DFT results

Calculations on LiNi5 (R32) (spins ferromagnetic) with TM (remark: doubtful: it includes the strain energy of another functional's geometry) yield a formation energy of 0.1 eV per atom. Calculations on tetragonal MgGeZn2O4 (I-42m, #121) with MACE-MPA-0 (machine-learned potential) yield a formation energy of -1.6 eV per atom. With optB88-vdW, we obtain for InSb2Se4 (C2/m) (C2/m order with 47% unlike pairs) (remark: doubtful: it includes the strain energy of another functional's geometry) a formation energy of -0.3 eV per atom. Calculations on Ta6InBi (Pm-3) with PET-MAD-S 1.6 (machine-learned potential) yield a formation energy of 0.1 eV per atom.